Computed values

Formula, Space group, Functional, Enthalpy of formation [eV atom⁻¹]
RbCuHF6, P1, DFT-r2SCAN, -1.8